Computed values

SrFI (P4/nmm); DFT-PBEsol (remark: without LO-TO splitting); highest-frequency Γ mode without LO–TO splitting 289 cm^-1
trinickel silicide (Pm-3m), ε_[110] = +1%, uniaxial; DFT-PBEsol (remark: without LO-TO splitting); highest-frequency Γ mode without LO–TO splitting 336 cm^-1
In4AlNSb4 (R3m); DFT-r2SCAN (remark: without LO-TO splitting); highest-frequency Γ mode without LO–TO splitting 506 cm^-1
V2NiSi2 (Immm); DFT-r2SCAN (remark: without LO-TO splitting); highest-frequency Γ mode without LO–TO splitting 550 cm^-1